First-principles data

compound, space group, system, method, e²qQ/h for ⁶⁹Ga [MHz], integrated spin magnetization in the atom's Voronoi volume [electrons]
wurtzite GaN, P63mc, "Mn on Ga's site next to interstitial F, charge -1, spin 2, about Cs symmetry, nucleus: Ga with 4 N at 1.89 to 1.96 Å, 3.22 Å from the atom with the most spin, mean of 2 alike", DD-PBE0 on HSE06 geometries, -13.4, 0.008